First-principles data

Compound  Case  Method  Remark  Result
reaction SiCl4* → SiCl3* + Cl* on Si-terminated tetragonal MoSi2(112) precovered with 3.2 CH per nm²  1.24 nm² surface supercell  rev-vdW-DF2  the saddle is mainly another motion than the bond's breaking  Si-Cl bond length in the transition state (breaking bond) 2.08 Å; modulus of the imaginary harmonic frequency of the transition structure on a rigid slab 84 1/cm; Q_ads^TS (Bader, net) -0.28 e; zero-point energy contribution to the forward activation barrier -0.02 eV
Al2O3(0001) (α phase, clean surface)  Cl atom (bonded to Hf) of intact adsorbed HfCl4, at a coverage of 0.73/nm²  PBEsol ΔSCF on r²SCAN+rVV10 geometries  its lab check passed, but had no case like this; at best metastable, as a reacted form is lower  Cl 2p3/2 BE (vs. E_vac of the adsorbate-free surface, one-point calibration to experiment) 203.38 eV
Cd-doped layered hexagonal ZnO (4.17% of cation sites, layers held flat)  fully relaxed, single Zn46Cd2O48 SQS  HSE06 on r²SCAN+rVV10 geometries  this method missed its lab check  calculated band gap Eg (counting any defect levels) 2.6 eV
freestanding (11-20)-oriented film of wurtzite AlN (P63mc, 10 cation layers thick)  NH3 uptake: 1 per 27 Å² per face  r²SCAN+rVV10  not checked against measurements  ⟨q_Bader⟩ of cations in cation layer 1 (surface layer = 1, average of both faces) 2.38 e; ⟨q_Bader⟩ of cations in cation layer 2 (surface layer = 1, average of both faces) 2.42 e; ⟨q_Bader⟩ of cations in cation layer 3 (surface layer = 1, average of both faces) 2.41 e; ⟨q_Bader⟩ of cations in cation layer 4 (surface layer = 1, average of both faces) 2.42 e; ⟨q_Bader⟩ of cations in cation layer 5 (surface layer = 1, average of both faces) 2.42 e